infinite-layer SrFeO2 [P4/mmm] was studied in HSE06, where its calculated E_gap equals 1.8 eV.
Within r²SCAN+rVV10, Cd1 Cs3 K1 Se3 [P31c, No. 159] is found to have a formation energy of -1.2 eV/atom.